DFT results

We ran DFT-PBEsol on interstitial N at the coincidence interface of C54 TiSi2(001) with N-terminated TiN(111) (solute density one per 1.38 nm², 7:19 coincidence cell, 4.2° rotation, TiN strained by -3.1% and -3.6%, cell setting with a shortest and c longest) (remark: not checked against measurements; an idealized interface, with no sites tried inside the TiN) and found that its segregation energy at the most stable site, relative to an interstitial site in bulk TiSi$_{2}$ (negative = favourable) is -1.71 eV.